Simulation summary

According to DFT (PBEsol), a (100) film of W5Mo4 (about 9 Å thick, with Co for the outermost W) has an average DOS within approximately ±0.2 eV of the Fermi level of 0.961 states/eV per atom. At the r2SCAN meta-GGA level, BaPt₂As [No. 122] shows an average DOS within approximately ±0.2 eV of the Fermi level of 0.278 states/eV per atom. According to HSE06 hybrid DFT, the (100) surface of SrScAs [I4/mmm] (8.7 Å film) has an average DOS within approximately ±0.2 eV of the Fermi level of 0.742 states/eV per atom. According to vdW-DF2, NbMo₂SSe₅ [No. 8] has an average DOS within approximately ±0.2 eV of the Fermi level of 0.382 states/eV per atom.